First-principles data

According to DFT-PBEsol, orthorhombic YRhB₄ (Pbam) has an unscreened plasma energy ħω_pl of 3.0 eV, a root-mean-square Fermi velocity of 0.40 ×10⁶ m/s, a ħω_ln of 42 meV, an α²F(ω)/ω-weighted RMS phonon energy of 54 meV, an Eliashberg function moment 2∫ω α²F(ω) dω of 1200 meV² and a phonon energy at which the cumulative electron-phonon coupling λ(ω) reaches half its total of 48 meV.
At the r2SCAN+rVV10 level, Ag2CdSnTe2Se2 (Fmm2) shows a ⟨ω_ph⟩ of 109 cm^-1, a Debye temperature θ_D from the average phonon frequency of 210 K, a largest gap in the phonon spectrum of 12 cm^-1, a zero-point energy of 20.3 meV atom⁻¹ and an isochoric specific heat capacity (298 K) of 0.225 J/(g K).
At the r2SCAN+U level, monoclinic nickel metaphosphate (C2/c) (at a temperature of 300 K) shows a lattice thermal conductivity κ_L in the a direction of 6.5 W/(m·K), a lattice thermal conductivity along the b axis of 6.0 W/(m·K) and a c-axis lattice thermal conductivity of 12 W/(m·K).
At the r2SCAN + SOC level, holes in Ba2TiSnO6 (Fm-3m) shows a maximum PF/τ at room temperature of 36 ×10¹⁰ W/(m K² s), a maximum PF/τ at 600 K of 62 ×10¹⁰ W/(m K² s) and a maximum PF/τ at 900 K of 76 ×10¹⁰ W/(m K² s).